Simulation summary

orthorhombic Cs2Pb2Cl3I3 in Pmmm, No. 47 by LDA -> effective mass of electrons 0.15 m_0
(010)-oriented monoclinic BeHgZnTe3 surface in Cm, No. 8, 6.4 Å film by HSE06@PBE -> EA 3.36 eV
monoclinic In4S5Se in C2, No. 5, neutral Se-on-S antisite defect (site 1 of 3), 40-atom cell, from the pure elements by LDA -> defect formation enthalpy ΔH_f 0.40 eV
(110)-oriented cubic CdF2 surface, 11.2 Å film by optB86b-vdW -> EA 4.39 eV; vs measured: CdF2 (fluorite, Fm-3m): electron affinity = 4 eV (single crystal, photoemission yield)
Heusler Ni2ZnGe, neutral Ge vacancy, 32-atom cell, from the pure elements by r2SCAN (remark: doubtful: it includes the strain energy of another functional's geometry) -> defect formation enthalpy ΔH_f 1.41 eV
monoclinic WGeSi in Cm, No. 8 by PBEsol -> atomic volume 14.1 A^3/atom
orthorhombic BeZnO2 in Pmn2_1, No. 31 by LDA -> atomic volume 8.7 A^3/atom
Bi6Sb2SeS11, freestanding sheet by PBEsol+D3(BJ) (remark: doubtful: the k-points may have missed a band edge, or a crossing of bands) -> VBM depth below vacuum 6.40 eV
wurtzite InSb in P63mc, (11-20) surface, 4.6 Å film by PBE -> calculated direct band gap 1.396 eV; vs measured: bulk InSb (cubic, F-43m): band gap = 0.18 eV (300 K)
BiSbS3 in R3m, sheet, 2 layers by LDA (remark: doubtful) -> VBM depth below vacuum 5.91 eV
orthorhombic In3Al3AsSb5 in Pmm2, No. 25, neutral Sb-on-In antisite defect (site 3 of 3), 24-atom cell, from the pure elements by MACE-MPA-0 (machine-learned potential) -> defect formation enthalpy ΔH_f 1.02 eV
SnPt2Se6 in C2/m, sheet, 2 layers by rev-vdW-DF2 -> EA 4.70 eV
tetragonal ScGaAl2P4 in P4/mmm, No. 123, neutral Ga vacancy, under +3% of biaxial strain in the (001) plane, 32-atom cell, from the pure elements by r2SCAN -> defect formation enthalpy ΔH_f 2.24 eV
La2CuSi in P4/mmm by PBE -> ΔE_f -0.34 eV per atom
trigonal ZrTi2N3 in P-3m1, No. 164, Ta atom occupying a Zr lattice site, 1 in 4 by PBEsol -> mean density of states in a window of roughly ±0.4 eV centred on E_F 0.395 states/eV per atom
(010)-oriented monoclinic Sb4Se3Te3 surface in C2/m, No. 12, 4.2 Å film by PBE+D3(BJ) -> calculated direct band gap 1.590 eV
rhombohedral Ba3SrSi8 in R32, No. 155 by r2SCAN+rVV10 -> ΔE_f -0.46 eV per atom
In5GaTe6, freestanding sheet by PBE -> VBM depth below vacuum 5.39 eV
InBi in F-43m, (110) surface, 14.5 Å film by PBE -> work function 4.12 eV
GaAl3N4 in P-43m by LDA -> lattice parameter a 4.378 Å
(100)-oriented orthorhombic IrCo2 surface in Immm, No. 71, 5.1 Å film by PBE (remark: doubtful) -> mean density of states in a window of roughly ±0.2 eV centred on E_F 2.397 states/eV per atom
Ag2O, thin film exposing the (111) face, about 11 Å thick, with Se for the outermost O by r2SCAN -> EA 4.37 eV
hexagonal TiS2 in P6_3/mmc, No. 194, freestanding sheet, 2 layers by PBE+D3(BJ) -> mean nearest-neighbor separation 2.432 Å, vertical height h between the lowest and highest atoms 8.974 Å, average layer-to-layer distance 5.949 Å
TaMoTe4, freestanding sheet by WC -> work function 5.06 eV
(100)-oriented monoclinic TiVGeSi3 surface in C2, No. 5, 8.2 Å film by PET-MAD-S 1.6 (machine-learned potential) -> surface energy per unit area 1.87 J/m2
(110)-oriented tetragonal CoAl3 surface in P4/mmm, No. 123, 3.9 Å film by LDA (remark: doubtful: it includes the strain energy of another functional's geometry) -> surface energy per unit area 1.87 J/m2
ε-Au3In by WC -> mean density of states in a window of roughly ±0.2 eV centred on E_F 0.307 states/eV per atom
orthorhombic Zr5ScVTe2 in Amm2, No. 38 by PET-MAD-S 1.6 (machine-learned potential) -> bulk modulus B 98 GPa
NiIrGe in P4/nmm, (001) surface, 18.3 Å film by PBEsol -> mean nearest-neighbor separation 2.422 Å, film thickness (nucleus to nucleus) 15.93 Å, closest atom–atom distance 2.380 Å
(110)-oriented zinc-blende GaAs surface in F-43m, No. 216, 8.1 Å film by HSE06@PBE -> calculated band gap 1.67 eV; vs measured: bulk GaAs (F-43m): band gap = 1.42 eV (300 K, bulk)
2H-AlN, neutral Al vacancy, 36-atom cell, N-rich by PBE (remark: doubtful: it includes the strain energy of another functional's geometry) -> defect formation enthalpy ΔH_f 6.06 eV
cubic CdHg3Se4 in P-43m, No. 215 by PET-OMAD-S+D3(BJ) (machine-learned potential) -> polycrystalline longitudinal elastic wave velocity v_l 3.071 km s⁻¹, isotropic aggregate V_S 1.289 km s⁻¹, θ_D from elastic constants 143.4 K